Calculated properties

Task: estimate the DFT-PBEsol result for BaGaAlSe4 (P4/nbm).
Answer: bulk modulus B 30 GPa

Q: What does PET-OMat-S (machine-learned potential) give for orthorhombic molybdenum tin antimonide (Mo$_{2}$Sn$_{3}$Sb) (Fmm2)?
A: The bulk modulus B is 116 GPa.